| Compound | Symmetry | System | Functional | Electron affinity [eV] |
|---|---|---|---|---|
| HfSn2S2Se4 | C2/m, #12 | 2D slab, 1 layer | DFT (LDA) | 5.77 |